Computed values

Calculations on NaCl-type AlN with 16.7% Mg and 16.7% Ge substitution on the cation sublattice (zero pressure, one Al32Mg8Ge8N48 SQS) with LDA (remark: the same calculation in r2SCAN+rVV10 missed its lab check) yield a total energy relative to the wurtzite structure of 235.6 meV per formula unit. With r2SCAN, we obtain for planar-constrained hexagonal h-GaN with 16.7% of the cations replaced by Cr (zero pressure, one Ga40Cr8N48 SQS) (remark: not checked against measurements) a total energy relative to the wurtzite structure of 345.2 meV per formula unit. Calculations on layered hexagonal (held flat) Al0.67Sc0.33N with Ca on 2.08% of the cation sites and Si on 2.08% of the cation sites (stress-free, one quasi-random Al30Sc16SiCaN48 cell) with LDA (remark: not checked against measurements) yield a total energy relative to the wurtzite structure of 38.5 meV per formula unit. With HSE06 on r2SCAN+rVV10 geometries, we obtain for zinc blende Zn0.67Mg0.33O with Sr on 16.7% of the cation sites (stress-free, one quasi-random Zn24Mg16Sr8O48 cell) (remark: not checked against measurements) a total energy relative to the wurtzite structure of 36.1 meV per formula unit. With LDA, we obtain for sphalerite-structure GaN:(Li,P) with 4.17 at.% Li and 4.17 at.% P relative to all cations (zero pressure, one Ga44Li2P2N48 SQS) (remark: not checked against measurements) a total energy relative to the wurtzite structure of 34.7 meV per formula unit. With PBEsol, we obtain for rock salt Al0.67Sc0.33N with As on 8.33% of the anion sites (stress-free, one quasi-random Al32Sc16N44As4 cell) (remark: the same calculation in r2SCAN+rVV10 missed its lab check) a total energy relative to the wurtzite structure of 160.0 meV per formula unit. Calculations on NaCl-type GaN with 4.17% Sr and 4.17% Sn substitution on the cation sublattice (zero pressure, one Ga44Sr2Sn2N48 SQS) with HSE06 on r2SCAN+rVV10 geometries (remark: the same calculation in r2SCAN+rVV10 missed its lab check) yield a total energy relative to the wurtzite structure of 872.5 meV per formula unit. Calculations on layered hexagonal (held flat) AlN with B on 8.33% of the cation sites and Gd on 8.33% of the cation sites (stress-free, one quasi-random Al40B4Gd4N48 cell) with HSE06 on r2SCAN+rVV10 geometries (remark: not checked against measurements) yield a total energy relative to the wurtzite structure of 280.2 meV per formula unit. With LDA, we obtain for zinc blende GaN with Zn on 16.7% of the cation sites and Sn on 16.7% of the cation sites (stress-free, one quasi-random Ga32Zn8Sn8N48 cell) (remark: not checked against measurements) a total energy relative to the wurtzite structure of -11.1 meV per formula unit. Calculations on the zinc blende polymorph of Al0.67Sc0.33N with an anion-site As fraction of 2.08% (zero pressure, one Al32Sc16N47As SQS) with r2SCAN (remark: not checked against measurements) yield a total energy relative to the wurtzite structure of 104.3 meV per formula unit. Calculations on rock salt ZnO with Al on 12.5% of the cation sites and compensating vacancies on 6.25% of the cation sites (stress-free, one quasi-random Zn39Al6O48 cell) with r2SCAN+rVV10 (remark: this method missed its lab check) yield a total energy relative to the wurtzite structure of 78.4 meV per formula unit. Calculations on NaCl-type ZnO with 4.17% Na and 4.17% B substitution on the cation sublattice (zero pressure, one Zn44Na2B2O48 SQS) with r2SCAN (remark: the same calculation in r2SCAN+rVV10 missed its lab check) yield a total energy relative to the wurtzite structure of 193.2 meV per formula unit.